Task: estimate the r²SCAN+U+rVV10 result for Ge1 O3 Ti1 [#148].
Answer: layer thickness between outermost nuclei 4.07 Å, layer strain when freed 0.0 %, layer spacing in the crystal 6.45 Å and shortest contact between layers 3.73 Å

Q: What does r²SCAN+rVV10 give for GdHIF [R-3m]?
A: The layer thickness between outermost nuclei is 7.83 Å, the layer strain when freed is 0.0 %, the layer spacing in the crystal is 11.36 Å and the shortest contact between layers is 4.20 Å.

Task: estimate the r²SCAN+rVV10 result for In2 Se5 [#9].
Answer: layer thickness between outermost nuclei 3.67 Å, layer spacing in the crystal 6.11 Å and shortest contact between layers 3.42 Å

Q: What does r²SCAN+rVV10 give for H2 S2 Sr1 [#164]?
A: The layer thickness between outermost nuclei is 5.42 Å, the layer strain when freed is 0.3 %, the layer spacing in the crystal is 5.84 Å and the shortest contact between layers is 2.70 Å.

Q: What does r²SCAN+rVV10 give for Be1 F4 In1 Na1 [#11]?
A: The layer thickness between outermost nuclei is 5.33 Å, the layer spacing in the crystal is 7.50 Å and the shortest contact between layers is 3.56 Å.

Q: What does r²SCAN+rVV10 give for N1 Pd1 Sr6 [#12]?
A: The layer thickness between outermost nuclei is 3.67 Å, the layer spacing in the crystal is 6.29 Å and the shortest contact between layers is 4.39 Å.

Q: What does r²SCAN+rVV10 give for TeO2 (tellurium dioxide) [#61]?
A: The layer thickness between outermost nuclei is 3.97 Å, the layer spacing in the crystal is 6.08 Å and the shortest contact between layers is 3.12 Å.

Task: estimate the r²SCAN+rVV10 result for C5H7AgO2 [#14].
Answer: layer thickness between outermost nuclei 8.85 Å, layer spacing in the crystal 10.05 Å and shortest contact between layers 2.26 Å